First-principles data

Calculations on Ag3SnF7 [Cm] with r2SCAN yield a NLO coefficient d_powder of 3.27 pm/V, a maximum SHG coefficient d for parallel pump and harmonic polarizations of 6.58 pm/V and a Miller's delta of 0.469 pm/V.
With r2SCAN, we obtain for Ag2SiS3 [Cmc21] a NLO coefficient d_powder of 9.94 pm/V, a maximum SHG coefficient d for parallel pump and harmonic polarizations of 11.7 pm/V and a Miller's delta of 0.072 pm/V.
Calculations on arsenic oxytrifluoride [P1] with r2SCAN yield a NLO coefficient d_powder of 1.29 pm/V, a maximum SHG coefficient d for parallel pump and harmonic polarizations of 3.06 pm/V and a Miller's delta of 0.566 pm/V.
With r2SCAN, we obtain for ZnS [P63mc] a NLO coefficient d_powder of 6.13 pm/V, a maximum SHG coefficient d for parallel pump and harmonic polarizations of 11.5 pm/V and a Miller's delta of 0.071 pm/V.
Calculations on TlBSe3 [Cc] with r2SCAN yield a NLO coefficient d_powder of 30.3 pm/V, a maximum SHG coefficient d for parallel pump and harmonic polarizations of 59.7 pm/V and a Miller's delta of 0.127 pm/V.
With r2SCAN, we obtain for Cu2GaBS4 [I-4] a NLO coefficient d_powder of 20.6 pm/V, a maximum SHG coefficient d for parallel pump and harmonic polarizations of 28.1 pm/V and a Miller's delta of 0.074 pm/V.
Calculations on PS3F [Pc] with r2SCAN yield a NLO coefficient d_powder of 15.9 pm/V, a maximum SHG coefficient d for parallel pump and harmonic polarizations of 37.9 pm/V and a Miller's delta of 0.633 pm/V.
Calculations on CsClO3 [R3m] with r2SCAN yield a NLO coefficient d_powder of 0.57 pm/V, a maximum SHG coefficient d for parallel pump and harmonic polarizations of 0.81 pm/V and a Miller's delta of 0.193 pm/V.
Calculations on ordered Mg0.5Hg0.5Te [P-4m2] with r2SCAN yield a NLO coefficient d_powder of 73.4 pm/V, a maximum SHG coefficient d for parallel pump and harmonic polarizations of 100 pm/V and a Miller's delta of 0.222 pm/V.
Calculations on strontium orthogermanate [Pna2_1] with r2SCAN yield a NLO coefficient d_powder of 0.08 pm/V, a maximum SHG coefficient d for parallel pump and harmonic polarizations of 0.14 pm/V and a Miller's delta of 0.007 pm/V.
With r2SCAN, we obtain for Ba2As6O11 [P1] a NLO coefficient d_powder of 1.43 pm/V, a maximum SHG coefficient d for parallel pump and harmonic polarizations of 3.22 pm/V and a Miller's delta of 0.077 pm/V.
Calculations on SrScPO [Pmc2_1] with r2SCAN yield a NLO coefficient d_powder of 13.0 pm/V, a maximum SHG coefficient d for parallel pump and harmonic polarizations of 28.0 pm/V and a Miller's delta of 0.144 pm/V.
With r2SCAN, we obtain for Sr3P4 [Fdd2] a NLO coefficient d_powder of 14.6 pm/V, a maximum SHG coefficient d for parallel pump and harmonic polarizations of 25.4 pm/V and a Miller's delta of 0.037 pm/V.
Calculations on Cu2GaBSe4 [I-4] with r2SCAN yield a NLO coefficient d_powder of 44.2 pm/V, a maximum SHG coefficient d for parallel pump and harmonic polarizations of 60.3 pm/V and a Miller's delta of 0.086 pm/V.
With r2SCAN, we obtain for AgBS2 [P2_1] a NLO coefficient d_powder of 30.8 pm/V, a maximum SHG coefficient d for parallel pump and harmonic polarizations of 52.7 pm/V and a Miller's delta of 0.238 pm/V.
With r2SCAN, we obtain for ordered PbZr0.6Ti0.4O3 [Cmm2] a NLO coefficient d_powder of 10.3 pm/V, a maximum SHG coefficient d for parallel pump and harmonic polarizations of 12.4 pm/V and a Miller's delta of 0.096 pm/V.
With r2SCAN, we obtain for LaV3O9 [C2221] a NLO coefficient d_powder of 1.90 pm/V, a maximum SHG coefficient d for parallel pump and harmonic polarizations of 2.60 pm/V and a Miller's delta of 0.100 pm/V.
Calculations on Ba3Y4O9 [R32] with r2SCAN yield a NLO coefficient d_powder of 0.28 pm/V, a maximum SHG coefficient d for parallel pump and harmonic polarizations of 0.41 pm/V and a Miller's delta of 0.011 pm/V.
With r2SCAN, we obtain for Li5BiO5 [C2/m] a NLO coefficient d_powder of 0.00 pm/V and a maximum SHG coefficient d for parallel pump and harmonic polarizations of 0.00 pm/V.
Calculations on ordered Ge0.125Si0.875O2 [P3_121] with r2SCAN yield a NLO coefficient d_powder of 0.33 pm/V, a maximum SHG coefficient d for parallel pump and harmonic polarizations of 0.48 pm/V and a Miller's delta of 0.109 pm/V.
With r2SCAN, we obtain for Sb2O2(SO4) [P2_12_12] a NLO coefficient d_powder of 0.82 pm/V, a maximum SHG coefficient d for parallel pump and harmonic polarizations of 1.12 pm/V and a Miller's delta of 0.046 pm/V.
With r2SCAN, we obtain for CaBi2TiO6 [R3] a NLO coefficient d_powder of 9.15 pm/V, a maximum SHG coefficient d for parallel pump and harmonic polarizations of 12.0 pm/V and a Miller's delta of 0.094 pm/V.
With r2SCAN, we obtain for Sn3As4 [P-43m] a NLO coefficient d_powder of 237 pm/V, a maximum SHG coefficient d for parallel pump and harmonic polarizations of 324 pm/V, an optical refractive index of 3.892 and a Miller's delta of 0.084 pm/V.
With r2SCAN, we obtain for P2TeS6 [R3] a NLO coefficient d_powder of 30.2 pm/V, a maximum SHG coefficient d for parallel pump and harmonic polarizations of 41.5 pm/V and a Miller's delta of 0.096 pm/V.
Calculations on Bi12SnO20 [I23] with r2SCAN yield a NLO coefficient d_powder of 2.60 pm/V, a maximum SHG coefficient d for parallel pump and harmonic polarizations of 3.55 pm/V, an optical refractive index of 2.392 and a Miller's delta of 0.025 pm/V.
With r2SCAN, we obtain for ordered SnSe0.5S0.5 [Pmc2_1] a NLO coefficient d_powder of 8.57 pm/V, a maximum SHG coefficient d for parallel pump and harmonic polarizations of 17.6 pm/V and a Miller's delta of 0.004 pm/V.
With r2SCAN, we obtain for SrCaZnAs2 [Cmc21] a NLO coefficient d_powder of 8.42 pm/V, a maximum SHG coefficient d for parallel pump and harmonic polarizations of 15.5 pm/V and a Miller's delta of 0.016 pm/V.
With r2SCAN, we obtain for K2Al2Si3O10 [Fdd2] a NLO coefficient d_powder of 0.07 pm/V, a maximum SHG coefficient d for parallel pump and harmonic polarizations of 0.14 pm/V and a Miller's delta of 0.031 pm/V.
With r2SCAN, we obtain for minyulite (KAl2(PO4)2(OH)·4H2O) a NLO coefficient d_powder of 0.43 pm/V, a maximum SHG coefficient d for parallel pump and harmonic polarizations of 0.60 pm/V and a Miller's delta of 0.148 pm/V.
With r2SCAN, we obtain for Zn3Al2SeS5 [R3] a NLO coefficient d_powder of 3.79 pm/V, a maximum SHG coefficient d for parallel pump and harmonic polarizations of 5.24 pm/V and a Miller's delta of 0.056 pm/V.
With r2SCAN, we obtain for ordered BaZr0.5Ti0.5N2 [P4mm] a NLO coefficient d_powder of 22.8 pm/V, a maximum SHG coefficient d for parallel pump and harmonic polarizations of 27.4 pm/V and a Miller's delta of 0.097 pm/V.
Calculations on ordered Hf0.75Ti0.25O2 [I-42m] with r2SCAN yield a NLO coefficient d_powder of 1.21 pm/V, a maximum SHG coefficient d for parallel pump and harmonic polarizations of 1.66 pm/V and a Miller's delta of 0.019 pm/V.